With r2SCAN, we obtain for rhombohedral K4BeP2 (R-3m, no. 166) a ρ of 1.68 g/cm^3, an E_hull (compound itself excluded from the hull) of -64 meV/atom and a cohesive energy of 2.52 eV atom⁻¹.
With r2SCAN+rVV10, we obtain for tetragonal ordered Cs0.4K1.6UO4 (I4/mmm, no. 139) a wavenumber of the softest optical phonon of 15 1/cm, a wavenumber of the highest vibrational mode at the Brillouin zone center with TO–LO splitting of 787 1/cm and a K vibrational wavenumber (in phase with its own images) of 130 1/cm.
With an independent-particle absorption spectrum (r2SCAN+rVV10, shifted to HSE06's gap), we obtain for Na4ZnPCl3 (P-3m1) a double refraction for 589 nm light of 0.362, a n at 589 nm of 2.15 and a theoretical absorption onset relative to the band gap of 0.07 eV.
Calculations on tetragonal bismuth arsenate (P4/nbm, no. 125) with r2SCAN, averaged at 300 K yield a mean hole effective mass m_h* of 0.64 m_e.
With r2SCAN+rVV10, we obtain for orthorhombic AuTe2Br (Cmcm, no. 63) a theoretical E_gap of 0.37 eV.
With DD-r2SCANH with spin-orbit coupling, we obtain for thortveitite-type In2Ge2O7 (C2/m) a theoretical E_gap of 5.25 eV. Experimentally, In2Ge2O7 (C2/m) has a band gap of 4.43 eV.
With r2SCAN, we obtain for cubic MnFe2As (Fm-3m, no. 225) a maximum on-site magnetic moment of 3.01 Bohr magnetons, a μ_0M of 0.00 T, a magnitude of the spin polarisation of the Fermi-level density of states of 0.0 % and an energy of the lowest non-ferromagnetic order relative to the ferromagnetic state of -35 meV per magnetic atom.
Calculations on SrGeO3 (Pm-3m) with HSE06 yield a magnetic moment of 0.00 μB/atom.
With HSE06, we obtain for NaTlSe2 (R-3m) a theoretical minimum direct energy gap of 0.91 eV.
Calculations on CsKPdI6 (F-43m) with r2SCAN yield a magnetic moment of 0.00 μB/atom.
With r2SCAN+D4, we obtain for orthorhombic ZrAsBr (Pmmn, no. 59) a minimum energy spacing between the highest and second-highest valence bands near the band edge of 0.00 eV, a lowest hole effective mass in any crystal direction of 0.13 m_e, an effective hole mass m_h* along the direction of largest mass of 3.55 m_e, a vertical energy spacing from the valence band edge to the next band below of 0.02 eV and a hole effective mass averaged in the layer plane of 0.19 m_e.
With r2SCAN, we obtain for half-Heusler lithium zinc arsenide (F-43m, no. 216) a formation energy of -0.63 eV atom⁻¹.